DFT results

## IrSn2 (Fm-3m), Sb substituting for Sn, 1 in 16
r²SCAN results
density of states within about 0.4 eV of the Fermi level: 0.393 states/eV per atom